crystal & symmetry & functional & result \\
\hline
BiCrO$_6$W & P4$_2$nm & r²SCAN+U & max. atomic-sphere spin moment m$_s$ 2.43 μ_B; energy of the lowest competing magnetic order relative to the lowest altermagnetic order -5.6 meV per magnetic atom \\
ThPd6Pb & P4/mmm & DFT (r2SCAN) & average Bader volume of Th 18.4 Å³; average Bader volume of Pd 17.4 Å³; average Bader volume of Pb 18.6 Å³ \\
Ag$_2$MgY$_2$ & P4/mbm & DFT (r2SCAN) & hyperbolic bandwidth 0.00 eV; average imaginary part of the interband relative permittivity (800–2500 nm) 33 \\
CeKLiS$_3$ & P2$_1$/m & r²SCAN+rVV10 & enthalpy of formation -1.79 eV/atom \\
RaBe2As2 & I4/mmm & DFT (r2SCAN) & electron density-of-states effective mass 0.65 m0; conduction-band effective DOS at 300 K 1.3e+19 cm⁻³; energy difference between the first and second conduction bands 0.13 eV; effective mass (holes) 0.36 m0; m$_h$* (DOS) 0.89 m0; effective valence band density of states (300 K) 2.1e+19 cm⁻³ \\
Cl$_9$Fe$_2$K$_3$ & P-3m1 & r²SCAN+U+rVV10 & average spin moment per Fe atom including induced moments 5 μ_B \\
InPd$_2$Y$_2$ & C2/c & DFT (r2SCAN) & volume 22.0 A^3/atom \\
Al$_3$Ti$_8$ & C2/m & DFT (r2SCAN) & titanium 3d density of states at the Fermi energy per eV per titanium atom 0.76; aluminum 3p density of states at the Fermi energy per eV per aluminum atom 0.25 \\
tetragonal Na$_{5}$CoO$_{2}$Te & P4/mmm, tetragonal & DFT (r2SCAN) & effective mass of conduction electrons within the a–b plane 0.66 m0; electron effective mass along the c axis 1.1 m0 \\
AgAlScY & F-43m & DFT (r2SCAN) & enthalpy of formation -0.36 eV/atom \\
Au$_2$MgSc & P4/mmm & DFT (r2SCAN) & volume 18.6 A^3/atom \\
F$_2$O$_2$Te & P4/mmm & r²SCAN+rVV10 shifted to the HSE06 gap & calculated absorption onset relative to the band gap 1.61 eV; direct-transition absorption onset at α = 10 × 10⁴ cm⁻¹ 5.37 eV; α$_{dir}$(589 nm) 0.00 per μm; ideal solar cell efficiency η (thickness L = 0.5 μm, direct absorption) 0.2 % \\
HoRhIn5 & P4/mmm & DFT (r2SCAN) & ratio of absorption cross-section to particle volume for a small sphere suspended in water at wavelengths of 400 to 700 nm 14 μm²/μm³; ratio of absorption cross-section to particle volume for a small sphere suspended in water at wavelengths of 700 to 1350 nm 5.0 μm²/μm³ \\
MgPd$_4$Sn$_3$Sr$_2$ & P-4m2 & DFT (r2SCAN) & ε″ (interband, 3 eV) 6.7; ε″ (interband, 5 eV) 5.4 \\
Ag$_2$BaCl$_6$Cs$_2$ & C2/m & r²SCAN+rVV10 & energy above the hull (EAH) 87 meV per atom; cohesive energy E$_c$ 3.48 eV/atom; mass per unit volume 3.72 g cm⁻³ \\
BBaF$_6$In & P1 & DFT (r2SCAN) & B 2p electron count per atom (filled states) 0.8; centroid of the occupied B 2p PDOS (E$_{VBM}$ = 0) -7.95 eV; F 2p electron count per atom (filled states) 5.6; centroid of the occupied F 2p PDOS (E$_{VBM}$ = 0) -4.96 eV \\